Q: What does r2SCAN give for Nb2MnAu9 in P4/mmm (remark: doubtful: it includes the strain energy of another functional's geometry)?
A: The formation energy is 0.1 eV/atom.

Q: What does PBEsol give for Pd3Zn2In in P4/mmm?
A: The formation energy is -0.5 eV/atom.